Simulation summary

BaYCuTe3 (Cmcm) by DFT-r2SCAN => dE_g/dT due to thermal expansion at 300 K 0.14 meV/K, zero-point lattice expansion (ZPLE) contribution to the band gap ZPR 11 meV, band gap shift at 300 K due to zero-point and thermal lattice expansion 47 meV
Sr5Nb4O15 (P-3c1) by DFT-r2SCAN => percent expansion of the a axis for 1% volume expansion 0.25, Δc/c (%) per 1% ΔV/V 0.49
Cs2Mn(SO4)F3 (P21/c) by r²SCAN+U and HSE06 => ε_inf 2.38, ε_ion 3.90, refractive index (RI) 1.54, optical birefringence 0.046, reflectance R (hν < Eg) 0.045, optical polarizability 15.0 Å³ per formula unit
chalcopyrite lithium indium diselenide by r²SCAN+rVV10 => formation energy -1.03 eV per atom
HfZr2Pt4Sb4 (I-42m), n-type conduction by HSE06 + SOC => thermopower S with 1e+18 carriers/cm³ at 900 K -573 μV/K, thermopower S with 1e+19 carriers/cm³ at 900 K -384 μV/K, thermopower S with 1e+20 carriers/cm³ at 900 K -222 μV/K, thermopower S with 1e+21 carriers/cm³ at 900 K -124 μV/K
BaCu2Te2 (Pnma) by DFT-r2SCAN => mean optical dielectric constant 10.50, mean static relative permittivity εs 16.1, mean energy ⟨ħω⟩ of the polar phonon modes 16 meV, ⟨ħω_ph⟩ 13 meV
AgSiBO4 (I-4), calculated at 600 K by DFT-r2SCAN => κL along a 4.4 W/m·K, b-axis lattice thermal conductivity 4.4 W/m·K, lattice part of the thermal conductivity along c 3.5 W/m·K
Y2MnO4(AsO4) (I-4m2) by r²SCAN+U => specific heat cv at 298 K 0.509 J g⁻¹ K⁻¹
MgH4C4O6 (I222) by DFT-r2SCAN => maximum squared thickness-shear coupling factor 0.7 %, max. e31,f (clamped film) 0.12 C/m², maximum piezoelectric energy-harvesting figure of merit (FOM) 0.37 GPa
Mg3In2Se6 (R3) by r²SCAN+rVV10 and r²SCAN (remark: signs depend on the cell's orientation) => piezoelectric modulus e11 -0.01 C/m², piezoelectric modulus e14 0.02 C/m², piezoelectric modulus e15 -0.15 C/m², piezoelectric modulus e22 0.00 C/m², piezoelectric modulus e31 -0.23 C/m², piezoelectric modulus e33 0.36 C/m²
LaSc3S6 (P21/m) by r²SCAN + SOC (remark: The undoped crystal's own electrons and holes change the coefficient by 10 μV/K or more up to 10¹⁸ per cm³ at 900 K, and the second set's often at heavier doping and lower temperature too. Those values hang on the gap, and on giving electrons and holes the same relaxation time. r2SCAN usually makes a gap too narrow. HSE06 gives these bands a gap of 1.45 eV) => Seebeck coefficient at zero doping and T = 600 K 106 μV/K, Seebeck coefficient at zero doping and T = 900 K 50 μV/K
PbNi(SeO3)2 (Cmc21) by r²SCAN+U and HSE06 (remark: signs depend on the cell's orientation) => piezoelectric constant d15 85.2 pC/N, piezoelectric constant d24 44.5 pC/N, piezoelectric constant d31 0.2 pC/N, piezoelectric constant d32 1.7 pC/N, piezoelectric constant d33 0.8 pC/N
half-Heusler HfCoSb, calculated at 300 K by DFT-r2SCAN => frequency at which the normalised accumulated lattice thermal conductivity reaches 50% 84 1/cm, frequency at which the normalised accumulated lattice thermal conductivity reaches 90% 165 1/cm
silver vanadium phosphorus oxide (C2/m), n-type conduction by HSE06 + SOC => thermopower S with 1e+18 carriers/cm³ at 900 K -812 μV/K, thermopower S with 1e+19 carriers/cm³ at 900 K -613 μV/K, thermopower S with 1e+20 carriers/cm³ at 900 K -414 μV/K, thermopower S with 1e+21 carriers/cm³ at 900 K -212 μV/K
W7Mo (Im-3m), calculated at 600 K by DFT-r2SCAN => frequency at which the normalised accumulated lattice thermal conductivity reaches 50% 121 1/cm, frequency at which the normalised accumulated lattice thermal conductivity reaches 90% 171 1/cm
Nd2MgRuO6 (P21/c) by r²SCAN and HSE06 => ε_inf 4.75, ε_ion 12.3, refractive index (RI) 2.18, optical birefringence 0.024, reflectance R (hν < Eg) 0.138, optical polarizability 16.0 Å³ per formula unit